Calculations on copper substituting for zinc (Cu_{Zn}) (site 8 of 8) in trigonal Zn8S5Se3 (P3m1) (12.5% Cu) with r²SCAN yield a lattice parameter a of 3.854 angstrom, an average nearest-neighbor distance at the 4-coordinate dopant site of 2.353 angstrom and a change in average atomic volume of -1.503 %.